DFT results

Task: estimate the transition-state theory on optB88-vdW//r²SCAN+rVV10 result for the reaction O-H* + Ru(C6H6)(chd) → O-Ru(C6H6)(chd·H)* (Ru(C6H6)(chd) = (benzene)(1,3-cyclohexadiene)ruthenium) at a full inhibitor layer of (dimethylamino)trimethylsilane (bound by SiMe3(NMe2) + H* → SiC3H9* + C2H7N; 0.7 per nm²) on methylated amorphous SiO2 (a model of SiOCH), with 2.8 Si-CH3 and 1.4 OH per nm² (1.45 nm² cell, gas at 10 Pa) (remark: not checked against measurements; one patch of a glass that a learned potential made; the slab may have a lower form; with estimated vibrations).
Answer: Arrhenius parameter Ea for the rate constant from the adsorbed state at 250 °C 1.55 eV, base-10 logarithm of the unimolecular rate constant from the adsorbed state in s⁻¹ at 250 °C -3.4, log10 of the backward rate constant (s⁻¹) at 250 °C 3.0 and log10(forward TOF / s⁻¹) at 250 °C, without the back reaction -10.2

Task: estimate the transition-state theory on rev-vdW-DF2//r²SCAN+rVV10 result for the reaction Si-H* + PH3 → Si-PH2* + H2 on H/Si(110) (1 H on each first-layer Si) (1.25 nm² slab cell, gas phase at 10 Pa) (remark: this method missed its lab check on sticking probabilities; with estimated vibrations).
Answer: Arrhenius parameter Ea for the rate constant from the adsorbed state at 250 °C 1.96 eV, base-10 logarithm of the unimolecular rate constant from the adsorbed state in s⁻¹ at 250 °C -7.9, log10 of the backward rate constant (s⁻¹) at 250 °C -6.3 and decadic logarithm of the reaction probability per incident molecule at 250 °C -20.9

Task: estimate the transition-state theory on HSE06-D3(BJ)//r²SCAN+rVV10 result for the reaction N-H* + Ru(EtCp)(NC4H4) → N-Ru(EtCp)* + pyrrole (Ru(EtCp)(NC4H4) = (ethylcyclopentadienyl)(pyrrolyl)ruthenium) at a full inhibitor layer of acetic acid (bound by AcOH + NH2* → C2H3O2* + NH3; 4.3 per nm²), less one molecule per cell, on amorphous Si₃N₄ surface with 4.3 NH₂ nm⁻² and 4.3 NH nm⁻² (1.16 nm² slab cell, gas phase at 10 Pa) (remark: not checked against measurements; its edge-sharing tetrahedra may be unusually reactive; one patch of a glass that a learned potential made; the slab has a lower form; with estimated vibrations).
Answer: Arrhenius parameter Ea for the rate constant from the adsorbed state at 250 °C 2.14 eV, base-10 logarithm of the unimolecular rate constant from the adsorbed state in s⁻¹ at 250 °C -8.4, log10 of the backward rate constant (s⁻¹) at 250 °C 12.4, kB T² d ln k_des/dT for the gaseous product at 250 °C 0.92 eV, 250 °C desorption rate constant of the gaseous product, as log10(k/s⁻¹) 9.8 and decadic logarithm of the reaction probability per incident molecule at 250 °C -19.7

Task: estimate the transition-state theory on r²SCAN+rVV10 result for the reaction BuNH2 → C4H10N* + H* (by C-H scission; BuNH2 = butylamine) on bare Ru(0001) (1.01 nm² cell, gas at 10 Pa) (remark: this method missed its lab check on sticking probabilities).
Answer: Arrhenius parameter Ea for the rate constant from the adsorbed state at 250 °C 0.47 eV, lg(A/s⁻¹) for the forward reaction of the adsorbed reactant, T = 250 °C 12.8, base-10 logarithm of the unimolecular rate constant from the adsorbed state in s⁻¹ at 250 °C 8.3, log10 of the backward rate constant (s⁻¹) at 250 °C 5.0 and decadic logarithm of the reaction probability per incident molecule at 250 °C 0.0